{"compound": "H4CdZnO4", "space_group": "P2/m", "system": "sheet, 2 layers", "method": "r²SCAN+D3(BJ)", "thickness between the outermost atoms [Å]": 8.713, "average interlayer spacing [Å]": 4.576}
{"compound": "MoTe₂", "system": "As_Te center in a sheet, As doping level: 4.17%", "method": "DFT (PBE)", "thickness between the outermost atoms [Å]": 3.760, "avg. dopant–NN distance (3 neighbors) [Å]": 2.582, "change in the in-plane area per atom [%]": -0.803}